First-principles data

hybrid DFT (HSE06) run on rhombohedral Sr7CaCo4Fe4O24 (R3m) finished: calculated gap of one spin = 0.78 eV
r²SCAN+U run on orthorhombic Sr2NpO4 (Pbam) finished: magnetisation = 0.31 T
DFT (r2SCAN) run on tetragonal Sc2Au6Zn (P4_2/mnm) finished: wavelength (dip in reflectance) = 410 nm, reflectance (dip in reflectance) = 38 %
DFT (r2SCAN) run on Hf3Fe2Zn (P4/mmm) finished: net moment = 0.00 μB/atom
r²SCAN+rVV10 run on CrSeBr (Pmmn) finished: volume = 23.6 Å³/atom
r²SCAN+rVV10 run on triclinic KLi2ReBr8 (P-1) finished: nearest neighbours (Re–Br) = 2.49 Å, nearest neighbours (Li–Br) = 2.54 Å, nearest neighbours (K–Br) = 3.26 Å
DFT (r2SCAN) run on hexagonal titanium arsenide (TiAs) (P6_3/mmc) finished: absorption of a small sphere in water (400 to 700 nm) = 14 μm²/μm³, absorption of a small sphere in water (700 to 1350 nm) = 5.5 μm²/μm³
DFT (r2SCAN) run on trigonal NbWMn4 (P-3m1) finished: elastic constant (C11) = 262 GPa, elastic constant (C12) = 25.4 GPa, elastic constant (C13) = 58.3 GPa, elastic constant (C33) = 294 GPa, elastic constant (C44) = 98.4 GPa, elastic constant (C14) = 2.1 GPa